{"compound": "rhombohedral SrCu", "space_group": "R-3m", "method": "HISS+SOC", "computed bandgap energy [eV]": 0.00}